Computed values

We ran PBEsol+DMFT on the (10-10) surface of Sc2Fe3Al (P6_3/mmc) (film thickness 8.6 Å) and found that its largest lasting magnetic moment of any d shell in the paramagnetic regime is 2.022 μB and its maximum instantaneous local moment of a d shell is 2.392 μB.